Calculated properties

formula  space group  case  method  remark  result  measured
ilmenite-type ZnGeO3  R-3  (11-20) in-plane biaxial strain of +1.5%  PET-OMat-S (machine-learned potential)  -  volume 11 Å³/atom  -
SrNb2O6  C2/m  -  DFT (r2SCAN)  -  density 4.631 g/cm³; mean distance to the nearest neighbour 1.937 Å; lattice constant a 9.989 Å; lattice constant b 3.869 Å; lattice constant c 7.540 Å; β of the conventional cell 114.6 °  SrNb2O6 (monoclinic, P21/c): density = 5.11 g/cm³ (298 K)
Ta5V2  R-3m  -  r2SCAN+D3(BJ)-ATM  -  density of states within about 0.2 eV of the Fermi level 1.414 states/eV per atom  -
CaAu4Sb2  R-3m  -  hybrid DFT (HSE06)  -  lowest optical phonon at the zone centre (negative if imaginary) -42.93 cm⁻¹  -
VClBr3  Pmn2_1  P = 2 GPa  HSE06+D3(BJ)  -  magnetic moment 0.2 μB/atom  -
thortveitite-type Co2As2O7  -  P = 5 GPa  PBEsol+U+SOC  -  largest spin moment on one atom 2.743 μB; largest orbital moment on one atom, in size 0.168 μB  -
K2Na2GeO4  C2/m  -  DFT (r2SCAN)  -  calculated smallest direct gap 1.322 eV  -
K3ScCl6  R-3  +1.6% axial strain in the [0001] direction  DFT (PBEsol)  without LO-TO splitting  highest zone-center phonon 283 cm-1  -
CsRbH4N2  Pm  +3% biaxial strain in the (001) plane, other dimensions held  PET-MAD-S 1.6+D3(BJ) (machine-learned potential)  -  energy relative to the unstrained cell 2.790 meV/atom; mean in-plane stress, positive in tension 0.891 GPa  -
In4SiGe3O14  R-3m  -  hybrid DFT (HSE06)  -  calculated smallest direct gap 3.172 eV  -
Lu2O2Te  P-3m1  -0.5% biaxial strain in the (10-10) plane  PET-OMat-S (machine-learned potential)  without LO-TO splitting  highest zone-center phonon 464 cm-1  -
Cs2Ag2SeTe  P-6m2  -  AM05  -  lowest optical phonon at the zone centre (negative if imaginary) 36.09 cm⁻¹  -